DFT results

N replacing O near the interface of an amorphous Al2O3 layer on amorphous InGa3Zn2O8 (interface 1, depth 2.5 Å into a-InGa3Zn2O8, CN(Ga) = 2, CN(Zn) = 2) was studied in TASK (remark: one site in one model; a metastable level in HSE06; the glass itself may hold the carrier; the same calculation in HSE06 missed its lab check), where its 0/-1 trap level above the valence band edge of amorphous InGa3Zn2O8 equals 0.82 eV.

In replacing Hf near the interface of an amorphous HfO2 layer on amorphous InGa3Zn2O8 (at a depth of 5.7 Å in amorphous HfO2 from interface 2, 7-fold coordinated by O) was studied in r²SCAN (remark: one site in one model; one charge is only metastable; the glass itself may hold the carrier; includes a wider rearrangement of the stack; the same calculation in HSE06 missed its lab check), where its 0/-1 trap level above the valence band edge of amorphous InGa3Zn2O8 equals -0.33 eV.